First-principles data

Calculations on RaSnCl3F3 (P1) with rev-vdW-DF2 (remark: doubtful: it includes the strain energy of another functional's geometry) yield a mixing energy relative to RaSnF6 and RaSnCl6 in the R-3 structure of 36.75 meV per atom.